Simulation summary

Q: What does rev-vdW-DF2 give for InScLaMg (space group F-43m)?
A: The density of states N(E) averaged over approximately EF ± 0.2 eV is 0.824 states/eV per atom and the average band velocity magnitude at EF is 2.590 10⁵ m/s.

Q: What does r²SCAN+D3(BJ)-ATM+SOC give for ReZrSi (space group P-62m)?
A: The density of states N(E) averaged over approximately EF ± 0.2 eV is 0.276 states/eV per atom.

Q: What does DFT-PBEsol give for γ-MoC (space group P-6m2) ((0001) plane strained biaxially by +2%)?
A: The density of states N(E) averaged over approximately EF ± 0.2 eV is 0.223 states/eV per atom, the average band velocity magnitude at EF is 5.619 10⁵ m/s, the energy difference ΔE with respect to the unstrained lattice is 19.29 meV/atom and the mean in-plane stress (negative in compression) is 14.76 GPa.

Task: estimate the hybrid DFT (HSE06) result for CuAuPtHf (space group I-4m2).
Answer: density of states N(E) averaged over approximately EF ± 0.2 eV 0.288 states/eV per atom and average band velocity magnitude at EF 3.473 10⁵ m/s

Q: What does DFT (LDA) give for Cu2AlTi (space group P4/nmm) (lattice parameters set to TiNiCu2 values)?
A: The density of states N(E) averaged over approximately EF ± 0.2 eV is 0.537 states/eV per atom.

Q: What does TM give for Ta2NbV2N5 (space group P3m1)?
A: The density of states N(E) averaged over approximately EF ± 0.2 eV is 0.072 states/eV per atom.

Q: What does hybrid DFT (HSE06) give for InZr4SiC2 (space group P-6m2)?
A: The density of states N(E) averaged over approximately EF ± 0.2 eV is 0.320 states/eV per atom.

Q: What does OFR2 give for ZrTi2O (space group Cmmm)?
A: The density of states N(E) averaged over approximately EF ± 0.2 eV is 0.609 states/eV per atom and the average band velocity magnitude at EF is 2.958 10⁵ m/s.

Q: What does MS2 give for Hf2Te (space group I4/mmm) (lattice parameters set to Ti2Te values)?
A: The density of states N(E) averaged over approximately EF ± 0.2 eV is 0.618 states/eV per atom and the average band velocity magnitude at EF is 5.611 10⁵ m/s.

Task: estimate the HISS result for Ni2Cr (space group Immm) (lattice parameters set to MoNi2 values).
Answer: density of states N(E) averaged over approximately EF ± 0.2 eV 0.622 states/eV per atom and average band velocity magnitude at EF 4.777 10⁵ m/s

Task: estimate the HSE06+D3(BJ) result for Al2B (space group P-3m1).
Answer: density of states N(E) averaged over approximately EF ± 0.2 eV 0.304 states/eV per atom and average band velocity magnitude at EF 10.98 10⁵ m/s

Task: estimate the r²SCAN+rVV10 result for RuScP (space group P-62m).
Answer: density of states N(E) averaged over approximately EF ± 0.2 eV 0.299 states/eV per atom